DFT results

Within r²SCAN, O-deficient site (V_O) with added F close to the a-HfO2/a-In2O3 interface (2.4 Å from interface 1 on the amorphous In2O3 side) (remark: one site in one model; a lower structure may be missing; not checked against measurements) is found to have an Eb (positive if bound) vs. interstitial F 5.8 Å into amorphous In2O3, EF at the valence band maximum of amorphous In2O3 of 1.27 eV.